Calculated properties

Crystal  System  Method  Remark  C_Q(¹¹⁵In) [MHz]
amorphous InGaZnO4 (cooled at 270 K/ps)  In atom (bonded to 6 O; 3.85 Å from the defect) at interstitial H (charge +1; as a hydroxyl; nearest metals Zn at 2.6 Å, Ga at 2.7 Å, In at 2.7 Å, Zn at 2.7 Å and Zn at 2.8 Å)  LAK on r2SCAN geometries  such values missed their lab check, which had only other elements; a learned potential made the glass; the sign means little, as η is near 1  146